First-principles data

Pd_{Ni} in Ni₂VPO₇ [Cm, No. 8] (site fraction 1/6) was studied in r²SCAN+rVV10 (remark: doubtful: a missing or small moment may come from starting with too little spin, or none), where its net magnetic moment of the simulation cell (spin only) equals 10 Bohr magnetons.
Pb_{Y} in YVO₄ [Cmcm, No. 63] (site fraction 1/6) was studied in GGA-PBEsol, where its net magnetic moment of the simulation cell (spin only) equals 1 Bohr magnetons and its highest spin moment of any atom equals 0.178 Bohr magnetons.
Within GGA-PBEsol, a neutral Li-on-Ca antisite in LiCa2NSe [P4/mmm] (40-atom cell) (remark: doubtful) is found to have a net magnetic moment of the simulation cell (spin only) of 0.328 Bohr magnetons and a highest spin moment of any atom of 0.064 Bohr magnetons.
V_{Sc}[0] (site 2 of 5) in Y₂Sc₅InN₈ [R3m, No. 160] (supercell size: 48 atoms) was studied in r²SCAN (remark: doubtful: the moment doesn't fit the electron count, so bands are partly filled on this k-mesh), where its net magnetic moment of the simulation cell (spin only) equals 2.125 Bohr magnetons and its highest spin moment of any atom equals 0.379 Bohr magnetons.